Within DFT-r2SCAN, the Mg-Zr compound Mg4Zr3 in I4/mmm is found to have a permittivity at 633 nm (ε1) of -3.7 and a permittivity at 633 nm (ε2) of 24.

Within r2SCAN+rVV10, the Ba-Ir-Bi compound BaIr4Bi12 in Im-3 is found to have a permittivity at 633 nm (ε1) of 6.9 and a permittivity at 633 nm (ε2) of 33.

Within DFT-r2SCAN, HfTiInC in P-3m1 is found to have a permittivity at 633 nm (ε1) of 5.6 and a permittivity at 633 nm (ε2) of 20.

the Ti-Ta-Mn compound TiTaMn in Imma was studied in DFT-r2SCAN, where its permittivity at 633 nm (ε1) equals -0.25 and its permittivity at 633 nm (ε2) equals 30.

Within DFT-r2SCAN, CrFe2Ni9 in P4/mmm is found to have a permittivity at 633 nm (ε1) of -12 and a permittivity at 633 nm (ε2) of 35.

CaAg4Ga in F-43m was studied in DFT-r2SCAN, where its permittivity at 633 nm (ε1) equals -16 and its permittivity at 633 nm (ε2) equals 22.

Within DFT-r2SCAN, Fe4Co3 in R-3m is found to have a permittivity at 633 nm (ε1) of -5.4 and a permittivity at 633 nm (ε2) of 19.

Within DFT-r2SCAN, the Ca-Cu-Zn compound Ca3Cu3Zn in Cmcm is found to have a permittivity at 633 nm (ε1) of -13 and a permittivity at 633 nm (ε2) of 9.0.

MgZn2Ga2 in I4/mmm was studied in DFT-r2SCAN, where its permittivity at 633 nm (ε1) equals -5.1 and its permittivity at 633 nm (ε2) equals 39.

C4 N1 O3 Ti8 in R-3m was studied in DFT-r2SCAN, where its permittivity at 633 nm (ε1) equals -4.2 and its permittivity at 633 nm (ε2) equals 9.1.

Within DFT-r2SCAN, the Pd-Cu-Ag compound Pd15Cu4Ag in P4/mmm is found to have a permittivity at 633 nm (ε1) of -13 and a permittivity at 633 nm (ε2) of 18.

zirconium cobalt germanide (ZrCo6Ge6) in P6/mmm was studied in DFT-r2SCAN, where its permittivity at 633 nm (ε1) equals 5.2 and its permittivity at 633 nm (ε2) equals 17.